First-principles data

Calculations on neutral P_i in ordered Al0.25In0.75P in P-43m (32 atoms per supercell) with DFT-LDA yield a total magnetic moment per cell of 0.926 μ_B and a largest single-site spin moment (m_max) of 0.191 μ_B.